EAM (force field) run on intermetallic CoAg₂Cu₃ (10-10) surface (space group P-3m1, trigonal), slab thickness = 4.6 Å finished: specific surface energy = 1.35 J/m2